r²SCAN-D4/SMD//B3LYP-D4 run on the aqueous cleavage of the Si-N bond of Si(NHSiH3)(NH2)2-NH2 (a cluster model of silicon nitride) by water (helped by NH3), 3 further explicit waters, etchant at 1 mol/L, associative path (remark: this method missed its lab check; the change with temperature is unreliable; ωB97M-V's Si-N barriers are far below those from measured etch rates) finished: log10 of the Eyring rate per bond in s⁻¹ (80 °C, 1 mol/L of etchant) = 3.5